Simulation summary

According to HSE06 hybrid DFT, the point defect Sc_{Ge} in rutile GeO2 in P42/mnm, tetragonal has a nearest-neighbour distance dNN of Sc (neighbour: O), charge 0 of 1.96 Å, a Δr(Sc) from the lattice site, q = 0 of 0.13 Å, a nearest-neighbour distance dNN of Sc (neighbour: O), charge -1 of 2.02 Å and a Δr(Sc) from the lattice site, q = -1 of 0.00 Å. According to HSE06 hybrid DFT, the point defect Sc_{Dy} in C-type Dy2O3 (8a site, CN = 6 (O), d_avg = 2.28 Å) (remark: this charge state isn't settled) has a nearest-neighbour distance dNN of Sc (neighbour: O), charge +2 of 2.02 Å and a Δr(Sc) from the lattice site, q = +2 of 0.18 Å.